When La2CaF8 [C2/m] is calculated with DFT-r2SCAN, the formation enthalpy is -4.40 eV atom⁻¹. When TaCrLaCaO6 [Pc] is calculated with r2SCAN+U, the largest sphere-integrated spin magnetisation is 3.05 μB and the energy change from the most favourable altermagnetic order to the most favourable competing order is -4.3 meV per magnetic atom. When MnSrF6 [Fm-3m] is calculated with DFT-HSE06, the magnitude of the largest Mn magnetic moment within atomic spheres is 2.52 μB. When ZnFe5Sc2B2 [P4/mbm] is calculated with DFT-r2SCAN, the 3d-projected electron count per Sc site in the occupied bands is 2.0, the centre of gravity of the occupied Sc 3d states with respect to the Fermi energy is -2.23 eV, the 3d-projected electron count per Fe site in the occupied bands is 6.8, the centre of gravity of the occupied Fe 3d states with respect to the Fermi energy is -2.53 eV, the 3d-projected electron count per Zn site in the occupied bands is 9.9 and the centre of gravity of the occupied Zn 3d states with respect to the Fermi energy is -7.26 eV. We ran DFT-r2SCAN on HfZnO3 [R-3c] and found that its me* (DOS) is 0.41 m_e, its effective density of states in the conduction band at 300 K is 6.7e+18 per cm³, its gap to the next-higher conduction band is 1.35 eV, its hole effective mass mp* is 1.4 m_e, its hole density-of-states effective mass is 4.1 m_e and its 300 K effective density of valence-band states NV is 2e+20 per cm³. When Pt3CoFe4 [I4/mmm] is calculated with DFT-r2SCAN, the N(EF) is 0.85 per eV per atom. We ran DFT-r2SCAN on La2Au4Ga3Sb [P-4m2] and found that its average volume per atom is 21.9 Å^3/atom. When ZnAgPt2Sc4 [R-3m] is calculated with DFT-r2SCAN, the nearest-neighbour bond length d(Sc–Pt) is 2.83 Å, the nearest-neighbour bond length d(Sc–Zn) is 2.85 Å and the nearest-neighbour bond length d(Sc–Ag) is 2.88 Å. We ran r2SCAN+U on Ba4FeNbO8 [P21/c] and found that its 300 K effective density of valence-band states NV is 7.1e+20 per cm³, its E(VB) − E(VB−1) in the spin channel of the valence-band maximum is 0.00 eV and its energy separation between the spin-up and spin-down valence-band maxima is 0.01 eV. When VP5O15 [P2_1/m] is calculated with r2SCAN+rVV10, the bulk elastic modulus is 27 GPa. We ran DFT-r2SCAN on TiNa3F8 [Cmcm] and found that its c-axis hole mass mh,c is 7.9 m_e. We ran r2SCAN+U on MoNaRb2F6 [Fm-3m] and found that its average QTAIM atomic volume of Rb is 24.4 Å³, its average QTAIM atomic volume of Na is 7.6 Å³, its average QTAIM atomic volume of Mo is 12.3 Å³ and its average QTAIM atomic volume of F is 15.2 Å³.